Q: What does transition-state theory on rev-vdW-DF2//r²SCAN+rVV10 (no better than guessing on published processes) give for the initial uptake of RuO4 after the inhibitor butanoic acid (100 Pa; a full layer wherever it stays) on bare Cu(111) versus methylated amorphous SiO2 (a model of SiOCH), with 2.8 Si-CH3 and 1.4 OH per nm² (precursor at 10 Pa) (remark: this method missed its lab check on sticking probabilities; first steps on ideal surfaces, not a film's selectivity; one patch of a glass that a learned potential made; the slab may have a lower form; this approach missed its lab check on selectivity; uptake on Cu(111) is rough; uptake on SiOCH may be too low)?
A: The log10 of the relative uptake rate on Cu(111) versus SiOCH at 150 °C is -1.1.